Simulation summary

## YInGa3Al3N8 (space group Pm)
TPSS results
remark: doubtful: it includes the strain energy of another functional's geometry
energy of mixing from In2Ga3Al3N8 and Y2Ga3Al3N8 in the Pm structure: 0.694 meV/atom